First-principles data

orthorhombic Nb₃WO₈ (Cmmm) (biaxial ε_∥ = +1.5%, (100) plane) was studied in CHGNet 0.3.0 (machine-learned potential) (remark: doubtful: it relaxed to a cell whose proportions differ from the given one's by over 8%), where its energy relative to the unstrained cell equals 5.212 meV/atom and its mean in-plane stress, positive in tension equals 4.405 GPa.

orthorhombic Nb₂CSi (Pmmn) was studied in MS2, where its density of states within about 0.2 eV of the Fermi level equals 0.519 states/eV per atom.